Compound	Space group	Theory	Mean imaginary part of the interband dielectric function from 800 to 2500 nm
ScFeRuSi₂	I4̄m2	r2SCAN	39
VCuSi2	P4/nmm	r2SCAN	25
Nb2FeSi3	P63/mmc	r2SCAN	34
Ni₂RuIr₂	Immm	r2SCAN	91
Y₂CoAu	P4/mmm	r2SCAN	25
YRuGa₂	P2₁/m	r2SCAN	33
Ca₂PtGa₁₀	I4/mmm	r2SCAN	33
HfV₂B₄	Immm	r2SCAN	42